optB88-vdW run on WMoVCrC2 (P4mm) finished: N(E) within ~0.2 eV of EF = 0.487 states/eV per atom
hybrid DFT (HSE06) run on CoNi2InSb (cobalt nickel indium antimonide) (P3m1) finished: N(E) within ~0.2 eV of EF = 0.486 states/eV per atom
optB88-vdW run on Mg-Zn-Al compound MgZnAl (Cmcm) finished: N(E) within ~0.2 eV of EF = 0.327 states/eV per atom
DFT (r2SCAN) run on V-Mo compound V2Mo3 (R-3m) finished: N(E) within ~0.2 eV of EF = 0.585 states/eV per atom
r²SCAN+SOC run on Hf2In2N (hafnium indium nitride) (R-3m), at 4 GPa finished: N(E) within ~0.2 eV of EF = 0.346 states/eV per atom
GFN1-xTB (tight binding) run on NbS2 (niobium sulfide) (R-3m) finished: N(E) within ~0.2 eV of EF = 1.087 states/eV per atom, mean Fermi velocity ⟨vF⟩ = 1.945 10⁵ m/s
DFT (r2SCAN) run on white tin (Sn) finished: N(E) within ~0.2 eV of EF = 0.444 states/eV per atom, mean Fermi velocity ⟨vF⟩ = 13.21 10⁵ m/s, direction-averaged ωp = 8.986 eV, in-plane Drude plasma frequency = 9.226 eV, bare c-axis plasma frequency ωp,c = 8.487 eV, direction-averaged ρλ = 8.853 10⁻¹⁶ Ω m²
hybrid DFT (HSE06) run on La3AlO (lanthanum aluminum oxide) (Pm-3m), +2.25% shear strain between [110] and [001] finished: N(E) within ~0.2 eV of EF = 0.391 states/eV per atom, energy relative to the unstrained structure = 1.541 meV per atom, stress in shear = 0.875 GPa
LDA+SOC run on Zr2Ta2Rh (I4/mmm) finished: N(E) within ~0.2 eV of EF = 0.987 states/eV per atom
vdW-DF3-opt2 run on BaYZn2Ge2 (barium yttrium zinc germanide) (P-3m1), on the lattice of BaCaZn2Ge2 finished: N(E) within ~0.2 eV of EF = 0.637 states/eV per atom
DFT-LDA run on Pd-Al compound Pd4Al3 (Immm) finished: N(E) within ~0.2 eV of EF = 0.370 states/eV per atom
optB88-vdW run on MgAuSb (magnesium gold antimonide) (F-43m) finished: N(E) within ~0.2 eV of EF = 0.163 states/eV per atom, mean Fermi velocity ⟨vF⟩ = 6.980 10⁵ m/s, direction-averaged ωp = 2.897 eV, direction-averaged ρλ = 42.12 10⁻¹⁶ Ω m²
DFT (r2SCAN) run on Ir2Ni (P-3m1), -1% uniaxial strain along [11-20] finished: N(E) within ~0.2 eV of EF = 1.086 states/eV per atom, mean Fermi velocity ⟨vF⟩ = 4.458 10⁵ m/s, spin polarisation near the Fermi level = -23.37 %, largest local magnetic moment (spin contribution) = 0.559 μ_B, energy relative to the unstrained structure = 2.079 meV per atom, uniaxial tensile stress (negative in compression) = -5.219 GPa
HSEsol run on Nb2H (C2/m) finished: N(E) within ~0.2 eV of EF = 0.420 states/eV per atom, mean Fermi velocity ⟨vF⟩ = 6.423 10⁵ m/s
DFT (PBEsol) run on VO2At (Cmcm) finished: N(E) within ~0.2 eV of EF = 0.336 states/eV per atom, spin polarisation near the Fermi level = 56.00 %, largest local magnetic moment (spin contribution) = 1.114 μ_B
hybrid DFT (HSE06) run on V-Rh compound VRh (Cmmm) finished: N(E) within ~0.2 eV of EF = 0.268 states/eV per atom, mean Fermi velocity ⟨vF⟩ = 4.700 10⁵ m/s
DFT (r2SCAN) run on Zr4AgAl3 (Pmmm) finished: N(E) within ~0.2 eV of EF = 0.760 states/eV per atom
hybrid DFT (HSE06) run on Rh2FeSb (rhodium iron antimonide) (I4/mmm) finished: N(E) within ~0.2 eV of EF = 0.251 states/eV per atom, spin polarisation near the Fermi level = -4.68 %, largest local magnetic moment (spin contribution) = 3.360 μ_B
DFT (r2SCAN) run on Y-Co compound YCo (Cmcm), on the lattice of YGe finished: N(E) within ~0.2 eV of EF = 0.973 states/eV per atom, mean Fermi velocity ⟨vF⟩ = 2.680 10⁵ m/s, spin polarisation near the Fermi level = -38.48 %, largest local magnetic moment (spin contribution) = 1.517 μ_B
DFT-LDA run on ZrSi2 (zirconium silicide) (Cmcm), at 12 GPa finished: N(E) within ~0.2 eV of EF = 0.186 states/eV per atom
DFT (PBEsol) run on Ge1 Pt1 Ru1 Si1 (Pmc21) finished: N(E) within ~0.2 eV of EF = 0.128 states/eV per atom, polycrystalline shear modulus in the Voigt-Reuss-Hill approximation = 92.41 GPa, aggregate Young's modulus Y (VRH) = 239.9 GPa, polycrystalline Poisson's ratio ν (Hill average) = 0.298, longitudinal wave speed cL in a polycrystal = 5.340 km/s, transverse elastic wave velocity in the polycrystal = 2.864 km/s
AM05 run on Ga4AlN2Sb3 (R3m) finished: N(E) within ~0.2 eV of EF = 0.246 states/eV per atom
hybrid DFT (HSE06) run on Sr-Ag-Ga compound SrAg3Ga2 (P6/mmm), on the lattice of SrPt3Ga2 finished: N(E) within ~0.2 eV of EF = 0.395 states/eV per atom
AM05+SOC run on LaAlGe (lanthanum aluminum germanide) (P-6m2) finished: N(E) within ~0.2 eV of EF = 0.191 states/eV per atom